Calculated properties

| Crystal | Symmetry | Theory | G [GPa] | Young's modulus [GPa] |
|---|---|---|---|---|
| ε-dititanium nitride | P4$_2$/mnm | r²SCAN | 123 | 310 |